When Rh on a lattice site in carbon in #227 (charge 0, spin 1/2, about C3v symmetry, nucleus: C with 3 C at 1.49 Å and 1 Rh at 1.83 Å, with the most spin) is calculated with DD-PBE0 on HSE06 geometries, the A_iso(¹³C) is 44.8 MHz, the ¹³C anisotropic hyperfine parameter b (A∥ = a + 2b) is 41.5 MHz and the spin density integrated over the atom's Voronoi cell is 0.324 electrons.

When substitutional Ni on the Si site in 3C-silicon carbide (3C polytype, charge +1, spin 1/2, about C3v symmetry, nucleus: C with 3 Si at 1.88 Å and 1 Ni at 1.93 Å, 1.93 Å from the atom with the most spin) is calculated with PBEsol on HSE06 geometries, the A_iso(¹³C) is 38.8 MHz, the ¹³C anisotropic hyperfine parameter b (A∥ = a + 2b) is 23.1 MHz and the spin density integrated over the atom's Voronoi cell is 0.238 electrons.